Within transition-state theory on r2SCAN+rVV10, the reaction Hf(NEtMe)4 → HfC12H32N4(H)* (in which the surface's O-H bond parts, with what it took from the surface in brackets; Hf(NEtMe)4 = tetrakis(ethylmethylamido)hafnium) at a full inhibitor layer of trimethoxy(propyl)silane (bound by Si(nPr)(OMe)3 + H* → SiC5H13O2* + CH4O; 2.5 per nm²), less one molecule per cell, on amorphous HfO2 with 6.7 OH/nm² (at a gas pressure of 10 Pa, in a 1.19 nm² simulation cell) (remark: not checked against measurements; crowded by its periodic images; one patch of a glass that a learned potential made; the product can fall back, so it assumes a further step that takes 1 s; with estimated vibrations) is found to have a lg(r_net / s⁻¹) per site, competing pathways excluded, T = 150 °C of -9.9, a lg(r_net / s⁻¹) per site, competing pathways excluded, T = 250 °C of -11.5 and a lg(r_net / s⁻¹) per site, competing pathways excluded, T = 350 °C of -12.6.

Within transition-state theory on r2SCAN+rVV10, the reaction [C4H9S]* + Y(MeCp)3 → MeCp* + [C4H9S]Y(MeCp)2 (Y(MeCp)3 = tris(methylcyclopentadienyl)yttrium) at a full inhibitor layer of butanethiol (bound by BuSH → C4H9S* + ½ H2; 5.6 per nm²), less one molecule per cell, on bare (100) face of TiN (at a gas pressure of 10 Pa, in a 1.78 nm² simulation cell) (remark: not checked against measurements; from a constrained structure, not a true saddle; its electronic state is in doubt; the final products' energy is unknown; the reference layer relaxed to a lower form; with estimated vibrations) is found to have a lg(r_net / s⁻¹) per site, competing pathways excluded, T = 150 °C of -46.7, a lg(r_net / s⁻¹) per site, competing pathways excluded, T = 250 °C of -38.2 and a lg(r_net / s⁻¹) per site, competing pathways excluded, T = 350 °C of -32.5.

The reaction C2H3O2* + N2H4 → AcOH + NHNH2* at a full inhibitor layer of acetic acid (bound by AcOH + OH* → C2H3O2* + H2O; 0.7 per nm²) on SiOCH, modeled as methylated amorphous SiO2 with 2.8 Si-CH3 and 1.4 OH per nm² (at a gas pressure of 10 Pa, in a 1.45 nm² simulation cell) was studied in transition-state theory on HSE06-D3(BJ)//r2SCAN+rVV10 (remark: r2SCAN+rVV10 missed its lab check on layers' densities and losses; a higher saddle may lie on the way; one patch of a glass that a learned potential made; the slab may have a lower form), where its lg(r_net / s⁻¹) per site, competing pathways excluded, T = 150 °C equals -3.7, its lg(r_net / s⁻¹) per site, competing pathways excluded, T = 250 °C equals -3.1, its lg(r_net / s⁻¹) per site, competing pathways excluded, T = 350 °C equals -2.6 and its lg(r_net / s⁻¹) per site, competing pathways excluded, T = 450 °C equals -2.2.

Within transition-state theory on r2SCAN+rVV10, the reaction C3H7O* → C3H7* + O* at a full inhibitor layer of isopropanol (bound by iPrOH → C3H7O* + ½ H2; 3.4 per nm²) on bare Cu(111) (1.48 nm² cell) (remark: this method missed its lab check on layers' densities and losses; the product can fall back, so it assumes a further step that takes 1 s; the products may lie far above their lowest places; with estimated vibrations) is found to have a lg(r_net / s⁻¹) per site, competing pathways excluded, T = 150 °C of -13.9, a lg(r_net / s⁻¹) per site, competing pathways excluded, T = 250 °C of -11.2, a lg(r_net / s⁻¹) per site, competing pathways excluded, T = 350 °C of -9.4 and a lg(r_net / s⁻¹) per site, competing pathways excluded, T = 450 °C of -8.0.

Within transition-state theory on optB88-vdW//r2SCAN+rVV10, the reaction HfCp(OMe)3 → Hf(C5H5)(OMe)2* + OMe* (HfCp(OMe)3 = (cyclopentadienyl)trimethoxohafnium) at a full inhibitor layer of butanethiol (bound by BuSH → C4H9S* + ½ H2; 6.1 per nm²) on bare tungsten(110) (at a gas pressure of 10 Pa, in a 1.48 nm² simulation cell) (remark: not checked against measurements; from a constrained structure, not a true saddle; the final products' energy is unknown; the inhibitors move aside, over an unknown barrier; with estimated vibrations) is found to have a lg(r_net / s⁻¹) per site, competing pathways excluded, T = 150 °C of -93.0, a lg(r_net / s⁻¹) per site, competing pathways excluded, T = 250 °C of -76.5 and a lg(r_net / s⁻¹) per site, competing pathways excluded, T = 350 °C of -65.2.